Calculated properties

Formula  Space group  Case  Functional  Remark  Result
1T-hafnium disulfide  -  strontium-for-hafnium substitution  r²SCAN+rVV10  -  Bader charge on Sr for defect charge state q = +2 1.61 e; Bader charge on Sr for defect charge state q = 0 1.53 e; Bader charge on Sr for defect charge state q = -2 1.42 e
rhombohedral YOF  R-3m  Sr on Y's site  r²SCAN  this charge state isn't settled  Bader charge on Sr for defect charge state q = +3 1.67 e